Calculated properties

Compound, Symmetry, Case, Method, Remark, Cell volume per atom [Å3/atom]
SiBr2Cl, C2/m, at 1 GPa, LDA, -, 25.4
rhombohedral In2Ga2N3Sb, No. 160, at 16 GPa, PET-OMat-S (machine-learned potential), -, 15.4
rhombohedral MoBr6, No. 148, at 2 GPa, LDA, -, 24.4
rhombohedral B3Al2As4Sb, No. 160, -, HSE06, -, 18.1
trigonal Pd3AgCu2, No. 164, -, EAM (force field), -, 14.3
orthorhombic CaScZn4, No. 47, -, TM, -, 18.2
BSbO4, F-43m, -, MS0, -, 18.3
orthorhombic Co2TaAl3, No. 65, -, OFR2, -, 13.3
GaO, Immm, +1.5% biaxial strain in the (001) plane, GFN1-xTB (tight binding), doubtful: it relaxed to a cell whose proportions differ from the given one's by over 8%, 14.9
orthorhombic HRhSe2, No. 31, -, HSE06+D3(BJ), -, 17.1
Ni4SnSiO8, F-43m, at 8 GPa, r²SCAN+rVV10, -, 9.8
Sc3PdN, I4/mcm, -, MACE-MPA-0 (machine-learned potential), -, 16.8